{"compound": "a-InGaZnO4", "system": "O atom (bonded to 2 In and 1 Ga; 3.08 Å from the defect) at interstitial H (charge +1; as a hydroxyl; nearest metals Ga at 2.5 Å, In at 2.6 Å, In at 2.8 Å, Zn at 2.8 Å and Ga at 2.8 Å)", "method": "HSE06 on r²SCAN geometries", "remark": "such values missed their lab check; a learned potential made the glass; the sign means little, as η is near 1", "¹⁷O C_Q [MHz]": -5.29}